DFT results

| crystal | case | functional | remark | isotropic ¹⁷⁷Hf hyperfine coupling a [MHz] | axial ¹⁷⁷Hf hyperfine coupling b (A∥ = a + 2b) [MHz] |
|---|---|---|---|---|---|
| ferroelectric orthorhombic HfO2 | V_O-Y_Hf complex, charge 0, spin 1/2, on the O site with 3 Hf at a mean 2.10 Å, about C1 symmetry, nucleus: Hf with 7 O at 2.04 to 2.26 Å, 3.51 Å from the atom with the most spin | HSE | hardly checked against measurements for such a metal; the electron may be partly the host's own; the orbital term is left out, and may be large; the isotropic part lacks core polarization | 19.8 | 0.58 |